the N-terminated (10-11) surface of epsilon-phase TaN containing one Si-on-Ta point defect at a depth of 0.9 Å was studied in BEEF-vdW on rescaled rev-vdW-DF2 geometries (remark: the same calculation in rev-vdW-DF2 missed its lab check on pure metals), where its E_sub (Si replacing Ta, solid Si and Ta as references) equals 1.67 eV and its segregation energy E_seg with respect to the same type of site at a depth of 3.3 Å (negative if this site is favoured) equals -0.89 eV.

P in place of one Ni atom 5.0 Å below the Ni/Si-terminated NiSi(010) surface (axes b < a < c) was studied in RPBE on rescaled rev-vdW-DF2 geometries (remark: the same calculation in rev-vdW-DF2 missed its lab check on pure metals), where its formation energy of substitutional P on the Ni site relative to PH3(g) − 3/2 H2(g) and ferromagnetic Ni(s) equals 2.99 eV.

Ag substituting for one Ru atom in the first layer of the Ru(0001) surface was studied in RPBE on rescaled rev-vdW-DF2 geometries (remark: the same calculation in rev-vdW-DF2 missed its lab check on pure metals), where its E_sub (Ag replacing Ru, solid Ag and Ru as references) equals 0.15 eV and its segregation energy E_seg with respect to the same type of site at a depth of 4.2 Å (negative if this site is favoured) equals -1.59 eV.

the Ag_Al defect in the topmost plane of the Al-terminated (100) surface of RuAl was studied in RPBE on rescaled rev-vdW-DF2 geometries (remark: the same calculation in rev-vdW-DF2 missed its lab check on pure metals), where its E_sub (Ag replacing Al, solid Ag and Al as references) equals 1.22 eV and its segregation energy E_seg with respect to the same type of site at a depth of 5.8 Å (negative if this site is favoured) equals -2.22 eV.

Within RPBE on rescaled rev-vdW-DF2 geometries, P in place of one Cu atom 2.1 Å below the Cu(111) surface (remark: the same calculation in rev-vdW-DF2 missed its lab check on pure metals) is found to have an E_subst for P replacing Cu, with μ(P) = E(PH3, gas) − (3/2)E(H2, gas) and μ(Cu) = E(solid Cu) per atom of 0.34 eV and a segregation energy E_seg with respect to the same type of site at a depth of 4.1 Å (negative if this site is favoured) of 0.01 eV.

substitutional Cl on one Si site 1.5 Å below the Si-terminated CoSi2(111) surface was studied in RPBE on rescaled rev-vdW-DF2 geometries (remark: the same calculation in rev-vdW-DF2 missed its lab check on pure metals; the thin clean slab is slightly more stable with its upper planes slid; metastable, as the impurity lies over 1 eV lower away from the site), where its substitutional formation energy E_f (μ_Cl from gaseous HCl minus 1/2 H2, μ_Si from bulk solid Si) equals 3.73 eV and its segregation energy E_seg with respect to the same type of site at a depth of 6.1 Å (negative if this site is favoured) equals 0.11 eV.

Within rev-vdW-DF2, silicon replacing one cobalt atom 0.1 Å beneath the CoSi(100) surface terminated by cobalt and silicon (remark: this method missed its lab check on pure metals; the clean slab may be magnetic; run without spin, though it may be magnetic) is found to have an E_sub (Si from Si(s), Co to FM Co(s)) of 0.54 eV.

Within r²SCAN+rVV10 on rescaled rev-vdW-DF2 geometries, Ag in place of one Ti atom 1.0 Å below the Si-terminated C54-TiSi2(111) surface (axes a < b < c) (remark: the same calculation in rev-vdW-DF2 missed its lab check on pure metals; the clean surface is partly reconstructed) is found to have an E_sub (Ag replacing Ti, solid Ag and Ti as references) of 2.52 eV and a segregation energy E_seg with respect to the same type of site at a depth of 4.7 Å (negative if this site is favoured) of -1.22 eV.

Within rev-vdW-DF2, Rh(211) (stepped surface) with S on one top-plane Rh site (remark: this method missed its lab check on pure metals) is found to have an energy to replace one rhodium atom with sulfur, using gaseous H2S minus H2 as the source and solid rhodium as the sink of -1.92 eV.

Within rev-vdW-DF2, one gallium atom incorporated on the tantalum sublattice of TaSi2 at 0.8 Å below the silicon-terminated (10-12) face (Ga moves off-site on relaxation) (remark: this method missed its lab check on pure metals) is found to have an E_subst for Ga replacing Ta, with μ(Ga) = E(GaH3, gas) − (3/2)E(H2, gas) and μ(Ta) = E(solid Ta) per atom of 0.19 eV and a segregation energy E_seg with respect to the same type of site at a depth of 4.2 Å (negative if this site is favoured) of -2.20 eV.

the O_Mo defect 1.1 Å beneath the Si-terminated surface of tetragonal MoSi2(112) (O moves off-site on relaxation) was studied in rev-vdW-DF2 (remark: this method missed its lab check on pure metals; metastable, as the impurity lies over 1 eV lower away from the site), where its energy to replace one molybdenum atom with oxygen, using gaseous H2O minus H2 as the source and solid molybdenum as the sink equals 2.61 eV and its segregation energy E_seg with respect to the same type of site at a depth of 5.0 Å (negative if this site is favoured) equals -1.03 eV.

Within RPBE on rescaled rev-vdW-DF2 geometries, one platinum atom incorporated on the titanium sublattice of Al3Ti at 4.0 Å below the aluminum-terminated (110) face (remark: the same calculation in rev-vdW-DF2 missed its lab check on pure metals) is found to have an E_sub (Pt replacing Ti, solid Pt and Ti as references) of -0.38 eV.

Within BEEF-vdW on rescaled rev-vdW-DF2 geometries, a single Ag-for-Si substitution 3.5 Å beneath the terminating Ni layer of δ-Ni2Si(100) (indexed with b < a < c) (remark: the same calculation in rev-vdW-DF2 missed its lab check on pure metals; the clean slab may be magnetic) is found to have an E_sub (Ag replacing Si, solid Ag and Si as references) of 2.79 eV.

Cu_Rh in RhSi(011) (structure type MnP, Si termination, depth 3.3 Å) (indexed with b < a < c) was studied in rev-vdW-DF2 (remark: this method missed its lab check on pure metals), where its E_sub (Cu replacing Rh, solid Cu and Rh as references) equals 1.46 eV.

Within rev-vdW-DF2, Cu substituting for one Mo atom in the first layer of the Mo(100) surface (remark: this method missed its lab check on pure metals; run without spin, though it may be magnetic) is found to have an E_sub (Cu replacing Mo, solid Cu and Mo as references) of -0.63 eV and a segregation energy E_seg with respect to the same type of site at a depth of 4.6 Å (negative if this site is favoured) of -1.92 eV.

Within RPBE on rescaled rev-vdW-DF2 geometries, In_Al in CoAl(110) (Al/Co-terminated, site depth 4.1 Å) (remark: the same calculation in rev-vdW-DF2 missed its lab check on pure metals) is found to have an E_subst for In replacing Al, with μ(In) = E(InH3, gas) − (3/2)E(H2, gas) and μ(Al) = E(solid Al) per atom of 0.50 eV.

substitutional Hf on one Si site 5.1 Å below the Si-terminated PtSi(011) surface (indexed with b < a < c) was studied in rev-vdW-DF2 (remark: this method missed its lab check on pure metals), where its E_sub (Hf replacing Si, solid Hf and Si as references) equals 0.17 eV.

substitutional Cu on one Si site 1.5 Å below the Si-terminated IrSi(011) surface (indexed with b < a < c) was studied in rev-vdW-DF2 (remark: this method missed its lab check on pure metals), where its E_sub (Cu replacing Si, solid Cu and Si as references) equals 2.41 eV and its segregation energy E_seg with respect to the same type of site at a depth of 4.5 Å (negative if this site is favoured) equals -0.12 eV.

Within BEEF-vdW on rescaled rev-vdW-DF2 geometries, one fluorine atom replacing aluminum in the outermost plane of the aluminum-terminated (110) face of gamma-TiAl (fluorine sits off-site in the relaxed structure, indices in the four-atom cell basis) (remark: the same calculation in rev-vdW-DF2 missed its lab check on pure metals) is found to have a substitutional formation energy E_f (μ_F from gaseous HF minus 1/2 H2, μ_Al from bulk solid Al) of -0.42 eV and a segregation energy E_seg with respect to the same type of site at a depth of 5.5 Å (negative if this site is favoured) of -2.25 eV.

one tin atom incorporated on the niobium sublattice of NbSi2 at 3.3 Å below the silicon-terminated (10-12) face was studied in RPBE on rescaled rev-vdW-DF2 geometries (remark: the same calculation in rev-vdW-DF2 missed its lab check on pure metals; metastable, as a structure with a displaced host atom lies lower), where its E_f(Sn_Nb) with μ_Sn from solid α-Sn and μ_Nb from solid Nb equals 4.19 eV and its segregation energy E_seg with respect to the same type of site at a depth of 4.1 Å (negative if this site is favoured) equals -0.41 eV.

Within BEEF-vdW on rescaled rev-vdW-DF2 geometries, Cl_Ni in NiAl(110) (Al/Ni-terminated, site depth 4.2 Å) (remark: the same calculation in rev-vdW-DF2 missed its lab check on pure metals) is found to have a substitution energy with Cl referenced to HCl(g) − ½ H2(g) and Ni to ferromagnetic bulk Ni of 4.37 eV.

Within RPBE on rescaled rev-vdW-DF2 geometries, Ga substituting for one Ir atom in the first layer of the Ir(111) surface (remark: the same calculation in rev-vdW-DF2 missed its lab check on pure metals) is found to have an E_subst for Ga replacing Ir, with μ(Ga) = E(GaH3, gas) − (3/2)E(H2, gas) and μ(Ir) = E(solid Ir) per atom of -2.32 eV and a segregation energy E_seg with respect to the same type of site at a depth of 4.4 Å (negative if this site is favoured) of -1.01 eV.